Calculated properties

At the rev-vdW-DF2 level, an ordered monolayer of the phosphonic acid C12H27O3P (R-PO(OH)2 → RPO3H* + ½ H2, R = dodecyl) on clean Nb(110) (remark: not checked against measurements; a small difference, which magnifies errors) shows a differential reaction energy per molecule from 3.72 to 4.34 molecules/nm² (negative = favorable) of -3.7 eV and a differential reaction energy per molecule from 4.34 to 5.21 molecules/nm² (negative = favorable) of -3.6 eV.
At the rev-vdW-DF2 level, the reaction Ru(acac)2(CO)2* → Ru(CH3C(O)CC(CH3)O)(acac)(CO)2* + H* on Al-terminated RuAl(100) precovered with 4.3 C2H5 per nm² (1.61 nm² cell, acac: acetylacetonate) shows a d(C–H) at the transition state for the bond being cleaved of 1.52 Å, an absolute value of the transition-state imaginary frequency, frozen slab of 1108 cm⁻¹, a transition-state net Bader charge of the adsorbate of -3.07 e and an E_ZPE(TS) − E_ZPE(IS) of -0.17 eV.
At the r2SCAN+rVV10 level, the reaction Al-O + HCl → Al-Cl + H-O of one molecule with one Al-O bond in amorphous Zr2Al2O7 (at one 1.74 Å bond picked for a low transition state, with the attacked Al bonded to 4 O, and the leaving O to 2 Al and 1 Zr at angles of 115° and 129° to the bond) (remark: this method missed its lab check on reaction energies; a learned potential made the glass; other bonds change too; the search is unsure in glasses with a metal; the molecule splits at another bond first; the attacked bond doesn't fully break) shows an overall reaction energy from the free gas molecule and guest-free glass to the product (negative if downhill) of -0.05 eV.
According to HSE06, a nearest-neighbor Li_Al–Ti_Al pair in wurtzite AlN (P63mc) (charge +1, spin 1, about C1 symmetry, nucleus: Al with 4 N at 1.86 to 1.89 Å, 1.89 Å from the atom with the most spin) (remark: the ground state is unsure; the isotropic part lacks core polarization) has a smallest-magnitude principal value of the ²⁷Al hyperfine tensor of -12.4 MHz, an intermediate-magnitude principal component of A(²⁷Al) of -13.8 MHz and a largest-magnitude principal value of the ²⁷Al hyperfine tensor of -14.1 MHz.